monoclinic NiCu in C2/m, (1 0 0) slab, slab thickness = 4.0 Å by vdW-DF-C09 (remark: doubtful: it includes the strain energy of another functional's geometry) → specific surface energy 2.44 J m-2
wurtzite CdSe in P63mc, (10-10) surface, 11.2 Å film by PBE+D3(BJ) (remark: doubtful: it includes the strain energy of another functional's geometry) → specific surface energy 0.45 J m-2
monoclinic PdNiGe2 in P2_1/m, (0 1 0) slab, slab thickness = 5.3 Å by PBE → specific surface energy 1.13 J m-2
monoclinic TaMnGe4 in C2/m, (1 0 0) slab, slab thickness = 16.3 Å by PBE (remark: doubtful: it includes the strain energy of another functional's geometry) → specific surface energy 0.75 J m-2
hexagonal MoRuP in P-62m, (10-10) slab, slab thickness = 21.0 Å by PBE → specific surface energy 2.49 J m-2
monoclinic MoCrSiGe in P2_1, (0 0 1) slab, slab thickness = 14.5 Å by MACE-MPA-0 (machine-learned potential) → specific surface energy 2.49 J m-2
monoclinic In2AlGaP4 in Cm, (0 1 0) slab, slab thickness = 10.1 Å by PBE → specific surface energy 0.67 J m-2
rhombohedral CoAg in R-3m, (10-10) slab, slab thickness = 3.9 Å by EAM (force field) → specific surface energy 1.37 J m-2
nantokite (copper monochloride), (1 1 0) slab, slab thickness = 9.6 Å by LDA (remark: doubtful: it includes the strain energy of another functional's geometry) → specific surface energy 0.17 J m-2
cubic Ag3Pt in Pm-3m, (1 1 1) slab, slab thickness = 9.3 Å by r2SCAN (remark: doubtful: it includes the strain energy of another functional's geometry) → specific surface energy 1.08 J m-2
Ge2N2O in Cmc21, (010) surface, 11.6 Å film by PBE+D3 (remark: doubtful: it includes the strain energy of another functional's geometry) → specific surface energy 1.59 J m-2
monoclinic W2Mo5 in C2/m, (0 0 1) slab, slab thickness = 15.5 Å by r2SCAN (remark: doubtful: it includes the strain energy of another functional's geometry) → specific surface energy 3.53 J m-2